Calculated properties

| Compound | Space group | System | Method | Remark | Result |
|---|---|---|---|---|---|
| InGaZnO4 | P2/m | Al on Ga's site next to interstitial F, with its cations ordered, net spin 1 μB at charge 0 and 0 μB at charge -1 | DD-r2SCAN | such values missed their lab check | vertical photoluminescence energy for electron capture at charge 0 0.93 eV; vertical defect-to-conduction-band transition energy, initial charge -1 3.64 eV; vertical emission energy for recombination of a valence band hole with the defect in charge state -1 0.44 eV; vertical optical transition energy for hole ionization at q = 0 3.15 eV |
| HfZrO4 | Pc | F on O's site next to La on Zr's site, polar orthorhombic phase, Hf and Zr in alternate (001) planes, charge -1, spin 1/2, on the O site with 1 Hf and 2 Zr at a mean 2.11 Å, about C1 symmetry, nucleus: Zr with 6 O at 2.11 to 2.42 Å and 1 F at 2.17 Å, with the most spin | r2SCAN on HSE06 geometries | hardly checked against measurements for such a metal; this charge is never the stable one; the orbital term is left out, and may be large; the isotropic part lacks core polarization; in a test radical the isotropic part was over 25% off the all-electron value | Zr-91 spin-dipolar hyperfine constant A_dip (A∥ = A_iso + 2A_dip) -10.4 MHz |
| a-Ga2O3 | - | O atom (neighbours Ga at 1.83 Å (which has 4 O), Ga at 1.85 Å (4 O); 3.94 Å from the defect) at an O vacancy holding one H (charge -1; as H on metal; the missing O was bonded to 3 Ga; nearest metals Ga at 1.4 Å, Ga at 1.7 Å, Ga at 2.1 Å, Ga at 3.1 Å and Ga at 3.5 Å) | r2SCAN | not checked against measurements; a learned potential made the glass; metals trap two of the electrons; without the cell's charged background, about 0.2 eV higher per unit of positive charge; with the core hole its sign may differ | initial-state O 1s binding energy relative to the average for oxygen in the defect-free film -0.38 eV; O 1s binding energy shift without final-state effects, relative to the same atom in the absence of the defect -0.51 eV |
| clean rhodium (111) surface | - | ordered monolayer of the thiol C6H5F9S (R-SH → RS* + ½ H2, R = 1H,1H,2H,2H-perfluorohexyl), 2.68 × 10¹⁴ molecules/cm², 1 per cell | r2SCAN+rVV10 on rev-vdW-DF2 geometries | this kind of calculation missed its lab check; such changes were mostly too negative | coating-induced work function change -0.25 eV |
| m-ZrO2 | - | calcium-carbon pair (Ca_Zr–C_O), charge -2, on the O site with 3 Zr at 2.05 to 2.16 Å, atom: C with 1 O at 1.54 Å and 3 Zr at 2.18 to 2.38 Å, part of the defect | PBEsol ΔSCF on r2SCAN geometries | such values missed their lab check; less sure, as charge may have moved towards the hole | ΔE_B(C 1s) relative to C_i (q = +4) -9.07 eV |
| freestanding (010)-oriented ZrO2 thin film 6 cation layers thick, cut from the ferroelectric orthorhombic Pca2_1 phase | - | polar axis ∥ c, uncapped, 2×1 cell, Zr-site Sr doping in the surface cation plane, 1 Sr and 1 O vacancy per 54 Å² | r2SCAN+rVV10 | this method missed its lab check; includes a rearrangement of a face with the dopants in the middle | segregation energy relative to the film centre, negative if favourable -0.995 eV per Sr |
| interstitial Ir atom in a-SiOₓ (x = 1.75) | - | charge q = +3, E_F − E_VBM = E_g/2, mean of the per-cell minimum-energy sites | r2SCAN+rVV10 on r2SCAN geometries | not checked against measurements; the glass is a bond-switching model | incorporation energy with respect to bulk Ir 8.28 eV; incorporation energy relative to an isolated Ir atom 0.70 eV |
| aqueous cleavage of the Zn-O bond of Zn(OH)(H2O)2-OZn(OH)(H2O)2 (a cluster model of an oxide of In, Ga, Zn or Sn, such as IGZO or ITO) by two HF | - | 3 extra explicit H2O, [etchant] = 1 M (pre-associated), not the lowest path found, metal first coordinates the incoming group | LC-ωPBE-D3(BJ)/SMD//B3LYP-D4 | this method missed its lab check; the metal has fewer neighbors than in many solids, so may react far more easily than its film; the metal may hold too few waters; ωB97M-V's barriers on metals are below measured ones; forms with a further bridge, which can be much lower, were left out | ΔG‡ at 25 °C (maximum rise in G from the reactants or any prior minimum) 33.4 kJ mol⁻¹ |
| diffusion of the pair of substitutional Mn and a vacancy on Ni sites in bulk CsCl-type NiAl | - | - | PBEsol | not checked against measurements | E_m 2.70 eV |
| ScAl | #221 | free-standing 1.43 nm thick (110) film, 6-atomic-layer-thick film | r2SCAN | - | N(E_F) 0.399 states/(eV atom) |
| gas-phase reaction Hf(NH2)3I + NH3 → Hf(NH2)4 + HI | - | - | CCSD(T)//ωB97X-D3(BJ) | the same calculation in ωB97M-V missed its lab check on transition metals' reaction enthalpies | reaction enthalpy ΔH_r (298 K) 99.2 kJ mol⁻¹ |
| bare W(110) surface | - | surface W atom (bonded to 10 W, and to F and B of the adsorbate; 0.1 Å above the adsorbate-free surface's top heavy atom; one of 3 alike) beside intact adsorbed BF3, areal coverage of 0.88 per square nanometer | r2SCAN+rVV10 | - | shortest W–W bond length 2.72 Å; longest W-W bond distance 3.19 Å; d(W–F_ads) 2.32 Å; d(W–B_ads) 2.57 Å |